The (110) surface of Cs2NaCrF6 (Fm-3m) (12.2 Å film) was studied in hybrid DFT (HSE06), where its ionisation energy equals 6.66 eV.

ErSeI (Pmmn) was studied in rVV10 (remark: not the ground state; doubtful), where its DOS near E<sub>F</sub> (about ±0.2 eV) equals 1.636 states/eV per atom.

Au<sub>Zn</sub> (next to 4 Sc, 3 Zn and 4 Zr) in Sc<sub>2</sub>Zr<sub>3</sub>Zn<sub>2</sub> (R3m, rhombohedral) (1 in 8) was studied in hybrid DFT (HSE06), where its substitutional energy equals -0.73 eV.

Within DFT (r2SCAN), Hg<sub>In</sub> in NbMn<sub>4</sub>In (F-43m, cubic) (1 in 4) (remark: doubtful) is found to have a substitutional energy of 1.26 eV.

Va<sub>Ti</sub>[0] (site 3 of 3) in HfTi<sub>3</sub>VN<sub>5</sub> (Cm, monoclinic) (30-atom cell, from the pure elements) was studied in DFT (PBEsol), where its ΔE<sub>f</sub> equals 3.36 eV.

NiRhF<sub>6</sub> (R-3, rhombohedral) was studied in DFT (PBEsol), where its DOS near E<sub>F</sub> (about ±0.2 eV) equals 0.768 states/eV per atom, its spin polarization around the Fermi energy equals -59.42 % and its maximum site-projected spin moment equals 1.744 μ_B.

Within DFT (PBEsol), BaPb<sub>4</sub>Te<sub>5</sub> (Immm, orthorhombic) is found to have a ΔE<sub>f</sub> of -0.64 eV per atom.

BaCaSn (Pnma) was studied in DFT (PBEsol), where its cell volume per atom equals 36.6 A^3/atom.